Simulation summary

Crystal  Functional  B-O distance in the transition state (breaking bond) [Å]  Magnitude of the transition state's imaginary frequency (rigid slab) [cm-1]  Net Bader charge on the adsorbate in the transition state [e]  Zero-point correction to the forward barrier [eV]
BO* + * → B* + O* on Mo(110), with * a surface site  rev-vdW-DF2  1.95  424  -1.41  -0.05